First-principles data

compound; case; theory; remark; q_Bader(Ga, reacting atom) at the TS [e]
clean (110) surface of GaP; "etch step (*P)2(*PH)GaCl → the surface without it + GaCl(g) (GaCl leaving; once the site has reacted with 1 HCl), A = 1.25 nm² per surface cell"; r²SCAN+rVV10; "a structure isn't fully relaxed; it's only for a move to another site; its electronic state is in doubt; the saddle may be that of another motion"; 0.86